r2SCAN predicts that Bi at the Σ9 (221)[1-10] symmetric tilt grain boundary in bcc Mo (one solute atom per 0.89 nm²) (remark: not checked against measurements) has a surface segregation energy from a substitutional site in bulk Mo, solute left at its as-cleaved site (negative if bound) of -3.88 eV.